Simulation summary

PBEsol predicts that orthorhombic Al4AsP2Sb [Pmm2, No. 25] has a hole mass (harmonic mean over directions) of 0.354 m_e.
optB88-vdW predicts that rhombohedral Cd4ZnTe5 [R3m, No. 160] has a hole mass (harmonic mean over directions) of 0.150 m_e.
revPBE predicts that cubic Pb2LaPO6 [Fm-3m, No. 225] has a hole mass (harmonic mean over directions) of 0.479 m_e.
PBEsol gives rhombohedral Sn4SeS7 [R3m, No. 160] (remark: doubtful) a hole mass (harmonic mean over directions) of 0.990 m_e.
PBEsol+D3(BJ) gives a sheet of Janus SnSSe (1L nanosheet) a hole mass (harmonic mean over directions) of 0.338 m_e.
PBE predicts that triclinic ScInGeSiO7 [P1, No. 1] (remark: doubtful) has a hole mass (harmonic mean over directions) of 2.286 m_e.
PBEsol predicts that triclinic GeSiS3O [P1, No. 1] has a hole mass (harmonic mean over directions) of 1.289 m_e and an energy of mixing from GeSiO4 and GeSiS4 in the I-4 structure of 47.26 meV/atom.
PBEsol gives orthorhombic Ba5CdO6 [Pmmm, No. 47] (remark: doubtful) a hole mass (harmonic mean over directions) of 0.919 m_e.
AM05 predicts that CuAg2TeS3Cl [Cm] has a hole mass (harmonic mean over directions) of 0.897 m_e and an energy of mixing from Cu3TeS3Cl and Ag3TeS3Cl in the R3m structure of -2.123 meV/atom.
rev-vdW-DF2 predicts that orthorhombic GaScAlBN4 [Aem2, No. 39] (remark: doubtful) has a hole mass (harmonic mean over directions) of 0.924 m_e.
PBE predicts that monoclinic Sc2Zn2AlInO8 [Cm, No. 8] (remark: doubtful) has a hole mass (harmonic mean over directions) of 0.877 m_e.
r²SCAN+rVV10 predicts that a sheet of monoclinic SnPtSSe3 [Pm, No. 6] (thickness of 4 layers) has a hole mass (harmonic mean over directions) of 0.640 m_e.
r2SCAN gives monoclinic Ca4IBr7 [Cm, No. 8] a hole mass (harmonic mean over directions) of 1.685 m_e and an energy of mixing from CaBr2 and CaI2 in the Pnnm structure of 6.052 meV/atom.
PBE predicts that orthorhombic CsPbCl2F [Cmmm, No. 65] has a hole mass (harmonic mean over directions) of 0.282 m_e.
LDA gives GeBi2Te4 [R-3m] a hole mass (harmonic mean over directions) of 0.099 m_e.
PBE+D3(BJ) predicts that a sheet of ZnCd3Se4 [I-42m] (2 layers) has a hole mass (harmonic mean over directions) of 0.554 m_e.
PBE predicts that triclinic CsCrAsPTe7 [P1, No. 1] (remark: doubtful: the gap is so narrow that the bands may be inverted) has a hole mass (harmonic mean over directions) of 0.690 m_e.
r2SCAN gives a sheet of monoclinic indium monoselenide [C2/m, No. 12] (1L nanosheet) a hole mass (harmonic mean over directions) of 0.630 m_e.
PBE+D3(BJ) predicts that orthorhombic Sb4Se3S3 [Pmn21, No. 31] has a hole mass (harmonic mean over directions) of 1.392 m_e and an energy of mixing from Sb2Se3 and Sb2S3 in the Pnma structure of 7.478 meV/atom.
LDA gives rhombohedral ScAlO3 (scandium aluminate) [R-3, No. 148] (remark: doubtful) a hole mass (harmonic mean over directions) of 1.924 m_e.
PBEsol predicts that orthorhombic CdHgZnTe3 [Imm2, No. 44] (remark: doubtful: the gap is so narrow that the bands may be inverted) has a hole mass (harmonic mean over directions) of 0.069 m_e.
PBE predicts that monoclinic Tl2ZnI2Cl2 [P21, No. 4] (remark: doubtful) has a hole mass (harmonic mean over directions) of 2.490 m_e.
PBEsol gives PbGeCl4 [Pmn21] a hole mass (harmonic mean over directions) of 2.281 m_e.
PBE+D3(BJ) gives monoclinic Hf4PtS8Se2 [Cm, No. 8] (remark: doubtful) a hole mass (harmonic mean over directions) of 0.377 m_e.